DFT results

With r2SCAN+rVV10//PBE0-D3(BJ), we obtain for the gas-phase reaction Al(C2H5)3 → AlH(C2H5)2 + C2H4 (remark: the same calculation in ωB97M-V missed its lab check on main-group barriers; the saddle lies below the separated products) a ΔH‡(298 K), single step of 104.9 kJ mol⁻¹.
Calculations on the gas-phase reaction Si(CH3)3(N(CH3)2) + cyclo[OSiH2OSiH2OSiH2OSiH2] → Si(CH3)3(OSiH2OSiH2OSiH2OSiH2N(CH3)2) (second reactant: a molecular model of a siloxane ring of four Si; surface modeled: silica) with ωB97M-V//ωB97X-D3(BJ) (remark: not checked against measurements) yield a ΔH‡(298 K) relative to separated reactants on the singlet surface of 90.6 kJ mol⁻¹.
Calculations on the gas-phase reaction AlH2(MeCp) → AlH3 + cyclo[C(CH2)CHCHCHCH] with r2SCAN-D4//PBE0-D3(BJ) (remark: the same calculation in ωB97M-V missed its lab check on main-group barriers; the saddle lies below the separated products; a bond opens before this saddle, over an unknown barrier) yield a ΔH‡(298 K), single step of 176.8 kJ mol⁻¹.
Calculations on the gas-phase reaction ZnCl(NiPr2) → ZnHCl + iPrN=CMe2 with ωB97M-V//PBE0-D3(BJ) (remark: not checked against measurements) yield a one-step activation enthalpy at 298 K of 165.7 kJ mol⁻¹, a Gibbs free energy of activation at 298 K and 1 bar (one step) of 170 kJ mol⁻¹, a Gibbs free energy of activation at 500 K and 1 bar (one step) of 171 kJ mol⁻¹ and a Gibbs free energy of activation at 700 K and 1 bar (one step) of 172 kJ mol⁻¹.